HSE06 gives Rb5TlCl2Br4 (Cm) a Tl–neighbour distance averaged over the 6 closest atoms of 3.368 angstrom and a Rb–neighbour distance averaged over the 6 closest atoms of 3.430 angstrom.